Calculated properties

At the r2SCAN level, tetragonal ordered Zr0.5Ti3.5AuAg in I4mm, #107 shows an E_f of -0.22 eV atom⁻¹.

At the HSE06 level, HgZn4S3Se2 in Imm2 shows a calculated E_g (direct) of 1.990 eV.

According to PBEsol, the (001) surface of TiCuSb in I4/mmm (13.4 Å film) has a WF of 3.73 eV.

At the r2SCAN+SOC level, a (101) slab of tetragonal La3V2N6 in I4/mmm, #139 (3.8 Å film) shows a WF of 2.41 eV.

According to HSE06, a neutral P vacancy (4-fold site) in AlBP2 in Pmn21 (32-atom cell) has a calculated largest energy gap near the Fermi level of 0.555 eV, a calculated gap between the highest occupied and lowest unoccupied levels of 0.510 eV, a net spin magnetic moment per cell of 1 μ_B and a highest spin magnetic moment among all atomic sites of 0.284 μ_B.

At the r2SCAN+SOC level, Ge substituting for Ga (GeGa) in tetragonal MgIr4Zn2Ga in P4/mmm, #123 (1 in 4) shows a density of states within about 0.4 eV of the Fermi energy of 0.489 states/eV per atom.

According to WC, a (110)-oriented film of ScAuZnAl (about 9 Å thick, with Cd for the outermost Zn) has a density of states within about 0.2 eV of the Fermi energy of 0.411 states/eV per atom.

At the PET-OMAD-S (machine-learned potential) level, monoclinic Nb4W3Mo4 in C2/m, #12 shows an E_f of -0.05 eV atom⁻¹.

According to r2SCAN, Ru substituting for Ir (RuIr) (site 2 of 2) in tetragonal Zr4MoIr3 in I4/mmm, #139 (1 in 12) has a density of states within about 0.4 eV of the Fermi energy of 0.428 states/eV per atom.

According to r2SCAN, a neutral vacancy on the Ta sublattice (VTa) in orthorhombic TaW3N4 in Pmm2, #25 (32-atom cell) has an avg. 1NN radial relaxation around the defect (+ outward, − inward) of 0.088 Å and a largest displacement of a host atom of 0.105 Å.

According to PET-MAD-S 1.6 (machine-learned potential), trigonal ordered Sn0.5Ge1.5C in P3m1, #156 has a lowest zone-center optical phonon frequency (negative if imaginary) of 82.06 1/cm.

According to HSE06, a (100)-oriented film of CsHSe (about 10 Å thick (on the ordered crystal's own axes), with Na for the outermost Cs) has a calculated E_g (direct) of 3.469 eV.

According to PBEsol, rhombohedral La2PtAl6Si4 in R-3m, #166 has a c33 of 150.1 GPa, a c44 of 45.81 GPa, a Poisson's ratio (Hill) of 0.275, a longitudinal sound velocity v_l (polycrystalline) of 5.683 km s⁻¹, a transverse wave speed c_T in a polycrystalline solid of 3.165 km s⁻¹ and a Debye temperature from elastic constants of 384.7 K.

At the r2SCAN level, Ta substituting for Mo in scheelite-type SrMoO4 in I41/a (1 in 4) shows a cell length a of 5.433 Å, a cell length c of 11.92 Å, an average bond length at the dopant site (4 nearest neighbors) of 1.861 Å and a relative change in mean atomic volume of 0.235 %.

According to PET-MAD-S 1.6 (machine-learned potential), hexagonal Ti2Ta in P6/mmm, #191 has a volume of 17.4 Å³/atom.

According to r2SCAN+rVV10, P substituting for Se (PSe) in cubic ordered Mg0.75Cd0.25Se in P-43m, #215 (1 in 16) has a ΔE_sub of 3.18 eV.

At the PET-OMat-S (machine-learned potential) level, Co2CuAl3 in P4/mmm shows a volume of 12.2 Å³/atom.

At the PET-MAD-S 1.6+D3(BJ) (machine-learned potential) level, orthorhombic Fr3KBrCl3 in Amm2, #38 shows a compression modulus of 13 GPa.

According to r2SCAN, Bi substituting for Si (BiSi) (next to 2 Co, 2 Ni and 1 Si) in tetragonal Hf2CoNi3Si4 in P-4m2, #115 (25% Bi) has a density of states within about 0.4 eV of the Fermi energy of 0.489 states/eV per atom, a spin polarisation of the electronic states near the Fermi level of -5.83 %, a net spin magnetic moment per cell of 1.164 μ_B and a highest spin magnetic moment among all atomic sites of 1.090 μ_B.

At the MACE-MPA-0 (machine-learned potential) level, a (100) slab of tetragonal TmPd2Si2 in I4/mmm, #139 (6.1 Å film) shows a surface energy per unit area of 1.44 J m-2.

At the HSE06 level, a (001) slab of monoclinic Mg2YGa4 in C2/c, #15 (8.7 Å film) (remark: doubtful: it includes the strain energy of another functional's geometry) shows a surface energy per unit area of 0.94 J m-2.

At the HSE06 level, a neutral vacancy on the Zr sublattice (VZr) (site 3 of 4) in monoclinic Zr7CN6 in C2/m, #12 (42-atom cell) shows a density of states within about 0.4 eV of the Fermi energy of 0.234 states/eV per atom.

At the WC level, monoclinic ordered Sc0.5In0.5N in C2/c, #15 shows a calculated largest energy gap near the Fermi level of 1.661 eV and a calculated gap between the highest occupied and lowest unoccupied levels of 1.661 eV.

At the HSE06 level, a (11-20) slab of trigonal TiNiAl2 in P3m1, #156 (9.8 Å film) (remark: doubtful: it includes the strain energy of another functional's geometry) shows a surface energy per unit area of 1.49 J m-2.